Task: estimate the r2SCAN+rVV10 result for α-CdP2(100) covered by δ-Ni2Si(001) (remark: this method failed a lab check: work of separation).
Answer: work of separation 1.75 J/m²

Task: estimate the r2SCAN+rVV10 result for hexagonal AlN(11-20) covered by tetragonal TaO2(110).
Answer: shortest distance across 1.81 Å and interface dipole 0.615 eV

Task: estimate the r2SCAN+rVV10 with HSE06 band edges result for P63/mmc Zr2InN(10-10) on P4/nmm Ba2OTe(001) (remark: this method failed a lab check: a barrier's change between two metals on one substrate).
Answer: electron barrier -0.00439 eV and hole barrier 2.42 eV

Task: estimate the r2SCAN+rVV10 with HSE06 band edges result for the trirutile Bi2MgO6(110)/cubic Ge(110) heterointerface.
Answer: valence offset (film less substrate) -1.77 eV and conduction offset (film less substrate) -1.37 eV

Q: What does r2SCAN+rVV10 give for Fm-3m Ag(111) on P63mc MgTe(10-10)?
A: The shortest distance across is 2.68 Å and the interface dipole is -0.207 eV.

Q: What does r2SCAN+rVV10 give for cubic Li2Se(111) covered by face-centered cubic Ag(111) (remark: this method failed a lab check: work of separation)?
A: The work of separation is 0.599 J/m².

Q: What does r2SCAN+rVV10 with HSE06 band edges give for I4/mmm ZrAl3(001) on P213 FeSi(100) (remark: this method failed a lab check: a barrier's change between two metals on one substrate)?
A: The electron barrier is 0.796 eV and the hole barrier is 0.660 eV.

Q: What does r2SCAN+rVV10 give for Cu3Au(111) bonded to LaAlO3(10−10) (rhombohedral perovskite type)?
A: The spacing is 1.92 Å.

Q: What does r2SCAN+rVV10 with HSE06 band edges give for Fm-3m KCl(110) on I-42d CuInS2(110)?
A: The valence offset (film less substrate) is -3.15 eV and the conduction offset (film less substrate) is 2.25 eV.

Q: What does DFT-r2SCAN give for ScFe2Si2 (space group Pbcm)?
A: The net moment is 0.0 μB/atom.

Task: estimate the r2SCAN with HSE06 band edges result for an AgMn/amorphous HfO2 stack (remark: a learned potential made the glass; doubtful).
Answer: hole barrier 3.92 eV

Task: estimate the DFT-HSE06 result for rhombohedral Sn3Te4 (space group R-3m).
Answer: computed band gap 0.0 eV